Computed values

InGaZnO4 (amorphous, low density, 5.24 g/cm³), O atom (neighbours Ga at 1.81 Å (which has 4 O), In at 2.06 Å (5 O), In at 2.11 Å (6 O); 2.13 Å from the defect) at an O vacancy (charge +2; the missing O was bonded to 1 In, 1 Ga and 1 Zn; nearest metals Ga at 2.4 Å, In at 2.5 Å, Zn at 2.6 Å, Ga at 2.8 Å and Zn at 3.3 Å) | LAK ΔSCF on r2SCAN geometries (remark: not checked against measurements; a learned potential made the glass; without the cell's charged background, about 0.2 eV higher per unit of positive charge) | core-level O 1s binding-energy shift (relative to its element's mean in the defect-free film): 0.64 eV
TS2 of Si–Si bond oxidation by H2O2(aq), Si(OH)3–SiH2F silicon model cluster, 3 further explicit waters, etchant at 1 mol/L, multistep oxidation; at this point: 2 Si-O bonds form, Si-Si breaks, O-O breaks and H transfer | B3LYP-D4/C-PCM | Si-Si distance (bond to the leaving group): 2.422 Å | magnitude of the imaginary frequency: 383 cm-1 | Si-O distance (forming bond): 2.475 Å | angle between the forming bond and the bond to the leaving group: 43 degrees
cubic PtAl2 in Fm-3m, Sn in solid solution, rich limits set by the pure elements or spontaneous vacancies, ignoring other compounds | optB86b-vdW on r2SCAN geometries (remark: the same calculation in r2SCAN missed its lab check) | equilibrium activation energy of diffusion by Al vacancies, from its most stable site (Pt-rich): 1.73 eV | equilibrium activation energy of diffusion by Al vacancies, from its most stable site (Al-rich): 3.79 eV
aqueous [WOF5(OH)]³⁻, pentagonal bipyramidal, doublet | ωB97M-V/SMD//B3LYP-D4 with no outer waters | intrinsic atomic orbital charge on W: 2.06 e | mean intrinsic atomic orbital charge per F ligand: -0.69 e | intrinsic atomic orbital charge on the oxo ligand: -1.04 e | intrinsic atomic orbital charge on the hydroxide ligand: -0.56 e | intrinsic atomic orbital charge on the most positive H: 0.371 e | spin population on W: 0.82
one Y atom on free-standing monolayer 1H-MoSe2 with O in place of one Se of the upper face, at the transition state for passing through | r2SCAN+rVV10 | height above the sheet's mid-plane: -1.82 Å | Bader charge of Y: 1.86 e | Hirshfeld moment of Y: 0.07 μB | net spin moment: 1 μB | shortest Y-O distance: 2.20 Å | shortest Y-Se distance: 2.54 Å
alpha-quartz SiO2 in P3221, Zr on Si's site next to interstitial Cu, charge 0, spin 1/2, about C1 symmetry, nucleus: O with 2 Si at 1.63 to 1.64 Å and 1 Cu at 2.13 Å, 2.13 Å from the atom with the most spin | HSE06 (remark: this charge is never the stable one) | isotropic ¹⁷O hyperfine coupling a: -27.5 MHz | axial ¹⁷O hyperfine coupling b (A∥ = a + 2b): -2.12 MHz | quadrupole coupling eQVzz/h of ¹⁷O: -5.16 MHz | field-gradient asymmetry η: 0.64 | net spin on the atom (in its Voronoi cell): 0.019 electrons | net s spin on the atom (in its PAW sphere): 0.003 electrons
the reaction Al(N(CH3)2)(C2H5)* → Al(N(CH3)2)* + C2H5* on Al-terminated D023-ZrAl3(110) | optB88-vdW//rev-vdW-DF2 (remark: the same calculation in rev-vdW-DF2 missed its lab check) | activation barrier from the adsorbed reactant: 0.78 eV
As on Ga's site with added H near the interface of Al2O3 on cation-terminated In0.5Ga0.5As(001), 9.3 Å into the In0.5Ga0.5As from interface 2, the lower cation-terminated (001) face of In0.5Ga0.5As against Al2O3 | TASK (remark: one site in one model; shallow levels aren't counted; the passivant doesn't stay bonded at the defect) | stable charge with the Fermi level at the VBM of In0.5Ga0.5As: 1 e | stable charge with the Fermi level at the CBM of In0.5Ga0.5As: -1 e
wurtzite BeO in P6_3mc, titanium interstitial | HSE06 (remark: a lower state may be missing; less sure for a partly filled d or f shell; the host's gap may be too narrow; this method missed its lab check) | transition level above valence band (-3/-4): 8.97 eV | transition level below conduction band (-3/-4): 0.60 eV
clean α-Al2O3(1-102) surface, ordered monolayer of the sulfonic acid C4H10O3S (R-SO3H → RSO3* + H*, R = butyl, H* on a surface anion), 4.11 molecules per nm², 1 per cell | r2SCAN+rVV10 on rev-vdW-DF2 geometries (remark: not checked against measurements) | reaction energy per molecule (from the uncoated surface and the gas, negative if favourable): -3.98 eV
periclase (MgO), magnesium-site rhodium, net spin 1 μB at charge +2 and 0 μB at charge +1 | r²SCAN (remark: this method missed its lab check) | transition level above valence band (+2/+1): 0.16 eV | transition level below conduction band (+2/+1): 5.54 eV
monoclinic HfO2 in P21/c, Mg on Hf's site next to interstitial Cu, charge 0, spin 1/2, about C1 symmetry, nucleus: Mg with 6 O at 2.01 to 2.33 Å and 1 Cu at 2.46 Å, part of the defect, 2.46 Å from the atom with the most spin | PBEsol on HSE06 geometries (remark: the isotropic part lacks core polarization) | isotropic ²⁵Mg hyperfine coupling a: 0.86 MHz | axial ²⁵Mg hyperfine coupling b (A∥ = a + 2b): -0.16 MHz